According to r2SCAN+U, LiNiInF$_6$ (space group No. 102) has a Ni quadrupolar coupling constant C$_Q$ (absolute value) of 3.13 MHz, a max. NQR freq. (Ni) of 1.58 MHz, a zz component of the In electric-field-gradient tensor in its principal axis system of 4.77 ×10²¹ V/m², an asymmetry parameter of the electric field gradient at In of 0.77, an In quadrupolar coupling constant C$_Q$ (absolute value) of 89.1 MHz and a max. NQR freq. (In) of 14.1 MHz. At the r2SCAN level, La$_6$HfO$_{12}$ (space group No. 148) shows a Hf quadrupolar coupling constant C$_Q$ (absolute value) of 2167 MHz and a max. NQR freq. (Hf) of 464 MHz. At the r2SCAN level, Ca$_2$CuAu$_4$Ga$_3$ (space group No. 115) shows a Cu quadrupolar coupling constant C$_Q$ (absolute value) of 6.95 MHz and a max. NQR freq. (Cu) of 3.48 MHz. At the r2SCAN level, U2SbN2 (space group I4/mmm) shows a N quadrupolar coupling constant C$_Q$ (absolute value) of 0.159 MHz and a max. NQR freq. (N) of 0.158 MHz. According to r2SCAN+U, LaScNpO$_6$ (space group No. 163) has a Sc quadrupolar coupling constant C$_Q$ (absolute value) of 9.98 MHz, a max. NQR freq. (Sc) of 2.14 MHz, a zz component of the O electric-field-gradient tensor in its principal axis system of 2.31 ×10²¹ V/m², an asymmetry parameter of the electric field gradient at O of 0.54, an O quadrupolar coupling constant C$_Q$ (absolute value) of 1.43 MHz and a max. NQR freq. (O) of 0.408 MHz. According to r2SCAN, Mg$_2$HfIn (space group No. 123) has a Hf quadrupolar coupling constant C$_Q$ (absolute value) of 244 MHz, a max. NQR freq. (Hf) of 52.4 MHz, a zz component of the In electric-field-gradient tensor in its principal axis system of 12.9 ×10²¹ V/m², an asymmetry parameter of the electric field gradient at In of 0.00, an In quadrupolar coupling constant C$_Q$ (absolute value) of 241 MHz and a max. NQR freq. (In) of 40.1 MHz. At the r2SCAN level, Sr$_2$Ni$_2$Sn$_2$N (space group No. 12) shows a Ni quadrupolar coupling constant C$_Q$ (absolute value) of 8.43 MHz, a max. NQR freq. (Ni) of 4.69 MHz, a zz component of the Sn electric-field-gradient tensor in its principal axis system of 13.5 ×10²¹ V/m², an asymmetry parameter of the electric field gradient at Sn of 0.06, a zz component of the N electric-field-gradient tensor in its principal axis system of -1.71 ×10²¹ V/m² and an asymmetry parameter of the electric field gradient at N of 0.12. According to r2SCAN, GdOs$_2$B$_2$ (space group No. 70) has a B quadrupolar coupling constant C$_Q$ (absolute value) of 1.37 MHz and a max. NQR freq. (B) of 0.728 MHz. According to r2SCAN, Y$_3$Mg$_3$ZnAl$_2$ (space group No. 189) has an Al quadrupolar coupling constant C$_Q$ (absolute value) of 4.84 MHz and a max. NQR freq. (Al) of 1.45 MHz. At the r2SCAN level, TaNb$_2$VN (space group No. 123) shows a V quadrupolar coupling constant C$_Q$ (absolute value) of 14.4 MHz, a max. NQR freq. (V) of 3.09 MHz, a zz component of the N electric-field-gradient tensor in its principal axis system of -3.65 ×10²¹ V/m², an asymmetry parameter of the electric field gradient at N of 0.00, a N quadrupolar coupling constant C$_Q$ (absolute value) of 1.81 MHz and a max. NQR freq. (N) of 1.35 MHz. At the r2SCAN level, CrFe$_2$GaN (space group No. 12) shows a N quadrupolar coupling constant C$_Q$ (absolute value) of 0.829 MHz and a max. NQR freq. (N) of 0.668 MHz. According to r2SCAN+rVV10, LiScIn2Br6 (space group P21/c) has a Sc quadrupolar coupling constant C$_Q$ (absolute value) of 0.953 MHz, a max. NQR freq. (Sc) of 0.183 MHz, a zz component of the In electric-field-gradient tensor in its principal axis system of -1.58 ×10²¹ V/m², an asymmetry parameter of the electric field gradient at In of 0.63, an In quadrupolar coupling constant C$_Q$ (absolute value) of 29.6 MHz and a max. NQR freq. (In) of 4.77 MHz.